Q: What does PBEsol give for tetragonal CaFeNiAs2 (I-4m2) (remark: not the ground state)?
A: The formation energy is -0.63 eV/atom.

Q: What does PBEsol give for the rhombohedral LaYSeS (11-20) surface (R3m) (12.1 Å thick)?
A: The density of states within about 0.2 eV of the Fermi level is 0.485 states/eV per atom.

Task: estimate the TM result for the trigonal AgAuPdSn (11-20) surface (P3m1) (4.6 Å thick).
Answer: calculated band gap 0.00 eV

Q: What does HSE06 give for the point defect B_{i}⁰ in trigonal La2Pd6B (P-3m1) (27-atom cell, μi = μi(pure element)) (remark: doubtful: it includes the strain energy of another functional's geometry)?
A: The formation energy is 1.53 eV.

Task: estimate the r2SCAN result for the tetragonal BaMgBiF (100) surface (P4/nmm) (13.9 Å thick).
Answer: surface energy 0.62 J/m2

Task: estimate the HSE06 result for Zr substituting for Ta in TaNi2Al5 (I4/mmm) (1 in 5).
Answer: density of states within about 0.4 eV of the Fermi level 0.212 states/eV per atom

Task: estimate the MACE-MPA-0 (machine-learned potential) result for Sb substituting for Al in fluorite-type PtAl2 (Fm-3m) (1 in 16).
Answer: substitution energy 1.08 eV

Q: What does r2SCAN give for a sheet of SiTe (P-3m1) (4 layers)?
A: The density of states within about 0.2 eV of the Fermi level is 0.100 states/eV per atom.

Task: estimate the r2SCAN result for the point defect Hf_{Bi} in cubic Bi4Si3O12 (I-43d) (sublattice concentration 1/8).
Answer: lattice constant a 10.29 Å, mean distance from the doped site to its 3 nearest neighbours 2.063 Å and change in volume per atom -0.693 %

Task: estimate the r2SCAN result for monoclinic AuAlSeS (Cm) (remark: doubtful).
Answer: hole mass (harmonic mean over directions) 0.587 m_e

Task: estimate the HSE06 result for tetragonal Co6HfZr2Si6 (I4/mmm).
Answer: formation energy -0.66 eV/atom

Task: estimate the r2SCAN result for the monoclinic Ti3Cu2Al4 (010) surface (C2/m) (6.4 Å thick).
Answer: work function 4.53 eV

Task: estimate the PET-MAD-S 1.6 (machine-learned potential) result for the cubic CuAuSn (110) surface (F-43m) (4.3 Å thick).
Answer: surface energy 0.87 J/m2

Task: estimate the r2SCAN result for the point defect V_{Sr}⁰ in tetragonal Sr2Zn7In (P-4m2) (simulation box of 30 atoms).
Answer: density of states within about 0.4 eV of the Fermi level 0.454 states/eV per atom

Q: What does vdW-DF2 give for the (100) surface of RhNi3 (I4/mmm) (3.5 Å film)?
A: The density of states within about 0.2 eV of the Fermi level is 1.816 states/eV per atom, the spin polarisation near the Fermi level is -46.89 % and the largest spin moment on one atom is 0.870 μB.

Task: estimate the r2SCAN result for the rhombohedral CoPd2Ni4 (11-20) surface (R3m) (6.4 Å thick).
Answer: density of states within about 0.2 eV of the Fermi level 0.832 states/eV per atom, spin polarisation near the Fermi level -57.81 % and largest spin moment on one atom 2.163 μB

Q: What does PBEsol give for orthorhombic Zr2ZnO (Cmcm)?
A: The density of states within about 0.4 eV of the Fermi level is 0.527 states/eV per atom, the shear modulus (Hill average) is 74.09 GPa, the Young's modulus (Hill average) is 191.2 GPa, the Poisson's ratio (Hill average) is 0.291, the longitudinal speed of sound in a polycrystal is 5.867 km/s and the transverse speed of sound in a polycrystal is 3.187 km/s.

Task: estimate the rev-vdW-DF2 result for tetragonal RuGeSi (P4/nmm).
Answer: density of states within about 0.2 eV of the Fermi level 0.283 states/eV per atom

Task: estimate the HSE06 result for the monoclinic BaSr4Ca8 (010) surface (C2/m) (8.5 Å thick).
Answer: density of states within about 0.2 eV of the Fermi level 0.950 states/eV per atom

Task: estimate the r2SCAN result for orthorhombic RuNi5Cu2 (Immm).
Answer: calculated band gap 0.00 eV

Task: estimate the r2SCAN result for the tetragonal CaCuAl (100) surface (I4/mmm) (8.6 Å thick).
Answer: work function 3.43 eV

Q: What does HSE06 give for the orthorhombic Ca2Ni2GaC (100) surface (Immm) (6.0 Å thick) (remark: doubtful: it includes the strain energy of another functional's geometry)?
A: The surface energy is 1.38 J/m2.

Task: estimate the PBEsol result for a neutral Hf vacancy in HfZrV4 (F-43m) (24-atom cell, from the pure elements).
Answer: formation energy 3.54 eV

Task: estimate the TASK result for a sheet of CuAsSe2 (Pnma) (1 layer).
Answer: ionization potential 4.37 eV

Task: estimate the PBEsol result for the tetragonal RuPt8 (110) surface (I4/mmm) (11.7 Å thick).
Answer: density of states within about 0.2 eV of the Fermi level 1.764 states/eV per atom

Q: What does PBEsol give for the (0001) surface of CrPd3Cu3 (P63/m) (4.4 Å film) (remark: not the ground state)?
A: The work function is 5.02 eV.

Task: estimate the r2SCAN result for the point defect V_{Al}⁰ in cubic BaMnAl3 (Pm-3m) (simulation box of 40 atoms) (remark: doubtful).
Answer: spin polarisation near the Fermi level -10.43 %, net spin moment of the cell 3.734 μB and largest spin moment on one atom 3.169 μB

Q: What does PET-MAD-S 1.6+D3(BJ) (machine-learned potential) give for tetragonal In4GaP5 (I-4)?
A: The shear modulus (Hill average) is 34.43 GPa, the Young's modulus (Hill average) is 88.58 GPa, the elastic constant C11 is 106.9 GPa, the elastic constant C12 is 45.10 GPa, the elastic constant C13 is 54.93 GPa and the elastic constant C33 is 98.31 GPa.

Task: estimate the vdW-DF2 result for orthorhombic Mg2ZnS2Te (Cmc21).
Answer: formation energy -1.30 eV/atom

Task: estimate the r2SCAN result for the point defect Cu_{Ag} in monoclinic Mg3Ag2Ga9 (C2/m) (sublattice concentration 1/4).
Answer: substitution energy -0.23 eV

Q: What does r2SCAN+D3(BJ) give for a sheet of CuB2C8N8 (C2/m) (2 layers)?
A: The largest spin moment on one atom is 0.752 μB.

Task: estimate the HSE06 result for the tetragonal SrCaSi4 (100) surface (I-4m2) (8.6 Å thick) (remark: doubtful: it includes the strain energy of another functional's geometry).
Answer: surface energy 0.79 J/m2